crystal & method & remark & reaction energy (each species adsorbed separately) [eV] \\
\hline
the reaction AlH2Cl* → AlH2* + Cl* on Al/Ru-terminated RuAl(110) & rev-vdW-DF2 & this method puts whole depositions too far uphill & 0.78 \\